Relaxed structures from a DFT study of Ta on Si's site at the C core of the 30° Shockley partial in SiC (F-43m)

They can include metastable forms and reference structures, such as a clean host or a free molecule. Learned potentials proposed many of the starting structures, and made any amorphous part.

The defect in the dipole's cell (C288Si287Ta, charge +1), relaxed in r2SCAN:
576
Lattice="16.4965 -15.1155 0.7512 15.6266 15.1155 -0.6638 0 0 12.3218" pbc="T T T"
C 9.617 7.244 -0.273
Si 20.343 5.343 -0.167
C 20.324 7.223 -0.172
Si 11.412 7.863 -0.189
Si 22.094 7.855 -0.229
C 11.427 9.754 -0.167
C 16.855 2.197 -0.057
Si 13.279 2.829 -0.095
Si 18.62 2.829 -0.081
C 13.227 4.714 -0.144
C 18.575 4.713 -0.124
Si 15.009 5.338 -0.123
C 14.989 7.224 -0.132
Si 16.769 7.846 -0.127
C 16.771 9.734 -0.101
Si 18.547 10.349 -0.118
Si 13.222 10.373 -0.105
C 18.567 12.239 -0.062
Si 11.654 0.311 0.028
C 13.269 12.264 -0.034
Si 15.065 12.898 -0.012
C 9.926 -0.345 0.091
Si 9.977 -2.241 0.211
Si 20.633 -2.187 0.177
C 22.521 -5.33 0.317
C 8.251 -2.959 0.348
C 24.322 -2.758 0.333
Si 8.248 -4.806 0.361
Si 24.316 -4.677 0.387
C 6.463 -5.391 0.452
Si 4.706 -2.283 0.587
Si 26.149 -2.172 0.654
C 4.716 -0.407 0.831
Si 3.033 0.321 0.78
C 31.68 -0.321 0.853
Si 29.924 0.318 0.901
C 3.251 2.212 0.927
C 26.304 -0.285 0.956
Si 5.063 2.857 1.025
Si 26.524 2.893 1.137
C 5.102 4.735 1.076
C 26.547 4.765 1.168
Si 6.914 5.336 1.194
Si 8.713 7.882 1.241
C 8.78 2.167 1.318
C 24.753 2.347 1.257
C 10.53 4.71 1.328
Si 22.997 5.384 1.286
C 22.985 7.254 1.293
Si 10.573 2.821 1.383
Si 21.273 2.843 1.4
C 15.905 4.709 1.426
C 21.238 4.727 1.364
Si 12.321 5.339 1.381
Si 17.68 5.336 1.416
C 12.307 7.229 1.365
C 17.658 7.219 1.408
Si 19.432 7.841 1.381
Si 14.095 7.853 1.406
C 14.107 9.743 1.434
C 19.428 9.722 1.404
C 23.088 -0.309 1.49
Si 8.959 0.299 1.543
Si 19.601 0.32 1.548
C 14.181 2.196 1.468
C 19.517 2.204 1.464
Si 15.954 2.825 1.471
Si 15.891 10.367 1.451
C 15.931 12.259 1.515
Si 17.712 12.892 1.509
C 7.295 -0.468 1.616
C 12.511 -0.324 1.6
C 17.845 -0.318 1.579
Si 14.277 0.311 1.571
Si 24.728 0.528 1.591
C 14.403 -12.902 1.696
Si 16.184 -12.269 1.678
C 16.233 -10.38 1.734
Si 18.018 -9.751 1.749
C 14.447 -5.347 1.746
Si 16.221 -4.719 1.734
C 16.173 -2.834 1.681
Si 12.606 -2.21 1.692
Si 17.943 -2.202 1.68
Si 12.692 -9.737 1.779
C 12.692 -7.856 1.793
C 18.034 -7.863 1.766
Si 14.466 -7.231 1.763
Si 19.82 -7.233 1.803
C 19.812 -5.344 1.78
Si 10.888 -4.733 1.804
Si 21.599 -4.709 1.828
C 10.847 -2.847 1.76
C 21.557 -2.821 1.762
Si 23.334 -2.157 1.784
C 23.42 -7.876 1.92
Si 9.136 -7.249 1.89
C 9.122 -5.374 1.899
Si 7.332 -2.316 1.864
C 25.222 -5.325 1.964
Si 5.575 -4.789 2.019
Si 27.028 -4.723 2.113
C 5.584 -2.924 2.063
C 27.066 -2.831 2.19
Si 28.882 -2.215 2.266
C 2.172 -0.325 2.302
Si 0.426 0.318 2.339
Si 5.742 0.3 2.293
C 29.029 -0.321 2.42
Si 27.295 0.324 2.506
C 5.97 2.175 2.552
C 27.379 2.224 2.647
Si 25.663 5.383 2.729
Si 7.814 2.759 2.795
Si 23.892 2.946 2.825
C 7.813 4.672 2.77
C 23.879 4.798 2.814
Si 9.61 5.328 2.842
C 9.61 7.232 2.808
C 22.165 2.224 2.94
C 13.222 4.708 2.937
Si 20.344 5.344 2.913
C 14.988 7.223 2.949
C 20.325 7.224 2.909
Si 11.406 7.858 2.892
Si 22.097 7.855 2.854
C 11.421 9.753 2.914
Si 22.224 0.332 3.04
C 11.482 2.187 2.961
C 16.857 2.197 3.021
Si 13.269 2.821 2.987
Si 18.621 2.829 2.998
C 18.576 4.713 2.955
Si 15.006 5.335 2.959
Si 16.769 7.848 2.954
C 16.776 9.738 2.98
Si 13.216 10.372 2.977
Si 18.554 10.359 2.962
C 18.591 12.254 3.017
C 15.187 -0.321 3.116
C 20.487 -0.31 3.116
Si 11.583 0.307 3.115
Si 16.945 0.311 3.103
C 13.257 12.264 3.05
Si 15.052 12.897 3.071
C 17.059 -12.902 3.208
Si 18.853 -12.269 3.229
C 13.509 -2.84 3.231
C 18.855 -2.832 3.245
Si 15.272 -2.206 3.206
C 9.781 -0.343 3.19
Si 13.529 -12.265 3.255
C 13.569 -10.376 3.303
C 18.907 -10.38 3.291
Si 15.347 -9.748 3.283
C 15.356 -7.86 3.3
Si 11.804 -7.236 3.343
Si 17.137 -7.233 3.302
C 11.786 -5.357 3.329
C 17.122 -5.346 3.284
Si 13.554 -4.724 3.285
Si 18.903 -4.717 3.303
Si 9.942 -2.222 3.295
Si 20.63 -2.193 3.262
Si 20.7 -9.747 3.354
C 10.034 -7.866 3.403
C 20.722 -7.857 3.361
Si 22.518 -7.231 3.433
C 22.523 -5.325 3.398
C 24.331 -2.748 3.41
C 6.458 -5.388 3.539
Si 8.22 -4.752 3.45
Si 24.319 -4.673 3.467
C 8.183 -2.837 3.451
Si 4.749 -2.252 3.646
Si 26.179 -2.184 3.732
C 4.885 -0.352 3.803
Si 3.108 0.309 3.848
C 31.647 -0.322 3.941
C 26.419 -0.317 4.048
Si 29.899 0.319 3.993
Si 24.773 0.526 3.957
C 3.25 2.203 4.008
Si 5.059 2.83 4.084
C 5.101 4.72 4.147
Si 26.538 2.9 4.222
C 26.553 4.768 4.248
C 24.782 2.341 4.342
Si 6.906 5.328 4.272
Si 8.709 7.878 4.321
C 8.748 2.128 4.413
C 10.519 4.694 4.41
C 21.236 4.726 4.445
Si 22.995 5.383 4.373
C 12.303 7.223 4.444
C 22.986 7.249 4.375
C 14.184 2.195 4.544
C 19.514 2.204 4.543
Si 10.554 2.799 4.468
Si 15.956 2.825 4.549
Si 21.27 2.844 4.483
C 15.906 4.709 4.505
Si 12.314 5.331 4.461
Si 17.68 5.336 4.496
C 17.658 7.22 4.488
Si 14.093 7.849 4.486
Si 19.433 7.842 4.461
C 14.105 9.739 4.513
C 19.428 9.723 4.485
Si 15.89 10.366 4.529
C 12.53 -0.328 4.647
C 23.197 -0.273 4.596
Si 14.286 0.31 4.632
Si 19.59 0.319 4.637
C 15.929 12.257 4.59
Si 17.71 12.892 4.58
C 17.838 -0.318 4.661
C 14.393 -12.901 4.778
Si 16.176 -12.267 4.761
C 16.229 -10.378 4.816
Si 18.014 -9.748 4.831
C 18.033 -7.859 4.848
Si 14.467 -7.231 4.844
C 14.448 -5.347 4.827
Si 16.221 -4.719 4.815
C 10.857 -2.86 4.816
C 16.172 -2.834 4.762
C 21.574 -2.808 4.842
Si 12.612 -2.214 4.757
Si 17.941 -2.202 4.761
Si 8.922 0.26 4.802
Si 12.695 -9.735 4.86
C 12.694 -7.855 4.874
Si 19.82 -7.229 4.886
C 9.131 -5.393 4.946
C 19.815 -5.338 4.862
Si 10.892 -4.743 4.871
Si 21.604 -4.701 4.91
Si 23.363 -2.139 4.872
C 23.417 -7.881 5
Si 9.139 -7.26 4.953
C 25.219 -5.328 5.045
Si 5.573 -4.78 5.103
Si 7.334 -2.304 5.095
Si 27.024 -4.725 5.198
C 5.575 -2.91 5.155
C 27.059 -2.833 5.283
C 2.178 -0.326 5.348
Si 28.873 -2.21 5.355
Si 0.432 0.317 5.399
Si 5.708 0.293 5.402
C 29.001 -0.315 5.524
Si 27.246 0.337 5.607
C 5.954 2.179 5.625
C 7.335 -0.494 5.671
C 27.378 2.23 5.734
C 7.808 4.675 5.85
Si 25.659 5.38 5.809
Si 7.799 2.764 5.872
Si 23.897 2.903 5.894
C 23.883 4.774 5.89
Si 9.607 5.327 5.921
C 9.609 7.231 5.888
Si 22.095 7.849 5.931
C 11.503 2.186 6.036
C 22.162 2.224 6.016
C 13.226 4.711 6.016
C 18.575 4.712 6.036
Si 15.007 5.337 6.038
Si 20.343 5.342 5.993
C 14.988 7.223 6.029
C 20.324 7.221 5.988
Si 16.768 7.847 6.033
Si 11.406 7.855 5.972
C 11.423 9.749 5.994
Si 18.547 10.355 6.04
Si 22.258 0.343 6.103
C 16.857 2.197 6.102
Si 13.278 2.827 6.064
Si 18.621 2.829 6.079
C 16.771 9.734 6.06
Si 13.218 10.37 6.055
C 18.566 12.243 6.095
C 13.264 12.261 6.128
Si 15.058 12.896 6.149
C 9.976 -0.366 6.242
C 15.181 -0.32 6.196
C 20.502 -0.304 6.18
Si 11.672 0.301 6.181
Si 16.941 0.311 6.184
C 17.057 -12.903 6.286
Si 13.526 -12.265 6.34
Si 18.85 -12.271 6.303
C 13.505 -2.837 6.31
C 18.857 -2.829 6.324
Si 15.27 -2.205 6.286
Si 20.633 -2.187 6.338
C 13.568 -10.375 6.386
C 18.905 -10.381 6.369
Si 20.7 -9.759 6.428
Si 15.346 -9.747 6.366
C 15.356 -7.86 6.382
C 20.722 -7.864 6.44
Si 11.801 -7.237 6.424
Si 17.136 -7.232 6.384
C 11.782 -5.356 6.409
C 17.122 -5.345 6.365
Si 13.551 -4.722 6.365
Si 18.903 -4.715 6.383
Si 9.992 -2.257 6.368
C 10.029 -7.864 6.483
Si 22.516 -7.236 6.513
C 22.52 -5.33 6.479
Si 8.258 -4.828 6.515
Si 24.315 -4.678 6.548
C 8.278 -3.005 6.501
C 24.321 -2.759 6.495
C 6.468 -5.402 6.61
Si 4.702 -2.243 6.71
Si 26.149 -2.173 6.815
C 4.725 -0.343 6.829
Si 3.038 0.316 6.92
C 31.669 -0.323 7.015
C 26.304 -0.286 7.118
Si 29.919 0.319 7.064
C 3.235 2.208 7.089
Si 5.055 2.821 7.151
C 5.1 4.713 7.231
Si 26.524 2.893 7.299
C 26.547 4.764 7.33
C 7.374 -0.513 7.423
C 24.753 2.346 7.418
Si 6.907 5.326 7.352
Si 22.997 5.381 7.447
Si 8.71 7.878 7.401
C 8.791 2.145 7.47
Si 10.576 2.814 7.537
C 10.529 4.704 7.486
C 21.238 4.725 7.525
Si 12.32 5.337 7.54
C 12.306 7.227 7.525
C 22.987 7.249 7.454
Si 19.434 7.843 7.539
C 14.189 2.197 7.626
C 19.517 2.204 7.624
Si 15.959 2.827 7.63
Si 21.273 2.843 7.561
C 15.908 4.711 7.585
Si 17.681 5.337 7.576
C 17.66 7.221 7.568
Si 14.094 7.851 7.566
C 14.105 9.741 7.594
C 19.431 9.724 7.56
Si 15.889 10.365 7.61
C 12.548 -0.326 7.749
C 17.845 -0.317 7.74
C 23.088 -0.31 7.651
Si 9.014 0.269 7.695
Si 14.296 0.312 7.727
Si 19.601 0.32 7.709
C 15.927 12.256 7.674
Si 17.709 12.887 7.66
Si 16.18 -12.269 7.841
C 16.172 -2.833 7.843
Si 12.62 -2.212 7.848
Si 17.943 -2.201 7.841
Si 24.727 0.528 7.754
C 14.399 -12.901 7.859
C 16.231 -10.38 7.897
Si 18.015 -9.751 7.911
Si 12.691 -9.737 7.941
C 18.032 -7.862 7.929
Si 14.466 -7.23 7.925
C 14.446 -5.346 7.908
C 19.811 -5.344 7.942
Si 16.221 -4.718 7.896
C 10.868 -2.861 7.914
C 21.556 -2.821 7.923
Si 23.334 -2.158 7.946
C 12.692 -7.856 7.955
Si 9.142 -7.265 8.047
Si 19.819 -7.234 7.965
C 9.137 -5.402 8.047
Si 10.896 -4.744 7.961
Si 21.598 -4.709 7.99
Si 7.366 -2.326 7.979
C 23.417 -7.882 8.081
C 25.22 -5.328 8.125
Si 5.579 -4.781 8.163
C 5.595 -2.912 8.189
Si 27.026 -4.724 8.273
Si 5.794 0.256 8.266
C 27.065 -2.833 8.351
Si 28.881 -2.216 8.428
C 2.168 -0.331 8.444
Si 0.426 0.316 8.495
C 29.028 -0.322 8.584
Si 27.295 0.324 8.669
C 5.998 2.141 8.685
C 27.379 2.225 8.81
Si 7.833 2.756 8.934
C 7.818 4.67 8.926
Si 25.663 5.383 8.893
Si 23.892 2.946 8.987
C 23.879 4.798 8.976
Si 9.615 5.33 8.998
C 9.611 7.234 8.968
Si 22.096 7.857 9.011
C 11.501 2.191 9.116
C 22.165 2.224 9.102
Si 13.281 2.827 9.144
C 13.227 4.712 9.096
C 18.576 4.714 9.116
Si 15.009 5.338 9.118
Si 20.345 5.345 9.073
C 14.99 7.224 9.109
C 20.325 7.226 9.068
Si 16.77 7.847 9.113
Si 11.408 7.859 9.052
C 16.775 9.735 9.139
C 11.422 9.754 9.075
Si 13.217 10.373 9.137
Si 18.552 10.353 9.117
Si 22.224 0.332 9.202
C 16.859 2.198 9.182
Si 18.622 2.83 9.159
C 18.588 12.242 9.169
C 13.26 12.264 9.212
Si 15.055 12.896 9.231
C 9.872 -0.347 9.293
C 15.191 -0.318 9.282
C 20.486 -0.31 9.278
Si 11.634 0.308 9.254
Si 16.947 0.313 9.267
C 17.059 -12.904 9.371
Si 13.528 -12.265 9.418
Si 18.853 -12.273 9.382
Si 15.346 -9.747 9.446
C 17.121 -5.345 9.446
Si 13.554 -4.722 9.448
C 13.51 -2.837 9.396
C 18.854 -2.831 9.407
Si 9.967 -2.233 9.44
Si 15.273 -2.204 9.37
Si 20.629 -2.193 9.424
C 13.568 -10.375 9.467
C 18.907 -10.384 9.453
Si 20.701 -9.757 9.505
C 15.355 -7.86 9.463
C 20.723 -7.863 9.52
Si 11.804 -7.236 9.508
Si 17.136 -7.232 9.464
C 11.786 -5.356 9.495
Si 18.902 -4.717 9.464
C 8.216 -2.886 9.549
C 10.034 -7.867 9.569
Si 22.518 -7.233 9.592
C 22.522 -5.327 9.558
Si 8.235 -4.777 9.582
Si 24.319 -4.674 9.627
C 24.331 -2.748 9.571
C 6.46 -5.381 9.691
Si 4.744 -2.279 9.754
C 4.873 -0.408 9.794
Si 26.178 -2.184 9.893
Si 3.114 0.297 9.969
C 31.656 -0.323 10.103
Si 24.773 0.527 10.119
C 26.419 -0.317 10.211
Si 29.904 0.318 10.156
C 3.267 2.193 10.164
Si 5.072 2.828 10.204
C 5.111 4.715 10.303
Si 26.538 2.901 10.385
C 26.552 4.77 10.412
Si 6.919 5.33 10.428
C 24.782 2.341 10.504
Si 22.995 5.387 10.534
C 22.984 7.255 10.536
Si 8.713 7.881 10.481
C 8.789 2.159 10.562
Si 10.584 2.825 10.62
Si 21.269 2.845 10.645
C 10.533 4.712 10.568
C 21.236 4.728 10.606
Si 12.324 5.341 10.62
C 12.309 7.23 10.605
C 17.66 7.221 10.649
Si 19.434 7.842 10.621
Si 14.097 7.853 10.646
C 19.429 9.726 10.645
C 14.186 2.198 10.707
C 19.513 2.205 10.705
Si 15.958 2.826 10.71
C 15.907 4.711 10.666
Si 17.682 5.337 10.657
C 14.109 9.743 10.673
Si 15.893 10.366 10.689
Si 17.722 12.886 10.735
C 12.528 -0.322 10.818
C 17.837 -0.317 10.825
C 23.196 -0.273 10.757
Si 9.055 0.303 10.828
Si 14.287 0.312 10.8
Si 19.59 0.32 10.799
C 15.937 12.259 10.75
C 14.396 -12.902 10.94
Si 16.179 -12.269 10.921
C 16.171 -2.833 10.926
Si 12.611 -2.209 10.924
Si 17.94 -2.202 10.924
C 16.231 -10.38 10.978
Si 12.694 -9.734 11.023
Si 18.016 -9.749 10.991
C 12.693 -7.853 11.038
C 18.034 -7.86 11.009
Si 14.466 -7.229 11.007
Si 19.821 -7.231 11.045
C 14.446 -5.345 10.991
C 19.815 -5.34 11.022
Si 10.89 -4.736 11.036
Si 16.22 -4.718 10.978
C 10.852 -2.85 10.984
C 21.574 -2.808 11.003
Si 23.363 -2.139 11.033
Si 9.137 -7.253 11.118
C 9.125 -5.381 11.112
Si 21.605 -4.702 11.07
C 23.42 -7.88 11.159
C 25.22 -5.326 11.205
Si 7.374 -2.379 11.155
C 7.512 -0.564 11.221
Si 5.573 -4.778 11.259
C 5.581 -2.889 11.303
Si 27.026 -4.723 11.359
C 27.061 -2.832 11.444
Si 28.876 -2.209 11.516
C 2.211 -0.328 11.505
Si 0.446 0.316 11.558
Ta 5.793 0.267 11.569
C 29.005 -0.315 11.685
Si 27.249 0.337 11.768
C 6.014 2.279 11.818
C 27.379 2.23 11.895
Si 7.859 2.807 12.037
C 7.832 4.702 12.009
Si 25.658 5.386 11.972
Si 23.897 2.905 12.055
C 23.882 4.777 12.051
Si 9.624 5.346 12.082
C 11.501 2.194 12.201
C 22.162 2.225 12.177
C 20.503 -0.304 12.341
Si 16.937 0.312 12.349
Si 22.258 0.343 12.264
C 17.068 -12.905 12.445
C 15.174 -0.319 12.365
Si 13.527 -12.265 12.501
Si 18.861 -12.272 12.461
C 13.569 -10.376 12.547
C 18.912 -10.384 12.527
Si 15.347 -9.747 12.526
C 15.357 -7.86 12.542
Si 17.137 -7.232 12.544
C 17.123 -5.345 12.526
Si 13.549 -4.72 12.529
Si 18.904 -4.716 12.543
C 13.499 -2.834 12.477
C 18.858 -2.829 12.485
Si 15.266 -2.204 12.451
Si 20.705 -9.759 12.588
C 10.025 -7.854 12.649
C 20.725 -7.865 12.598
Si 11.8 -7.231 12.588
C 11.777 -5.349 12.575
Si 22.519 -7.235 12.672
